Computed values

Sr3SSe2 (space group Immm) by HSE06 -> calculated band gap 3.17 eV
HgCd2Te3 (space group Pmn21), on the lattice of PbCd2Te3 by HSE12s -> calculated band gap 1.57 eV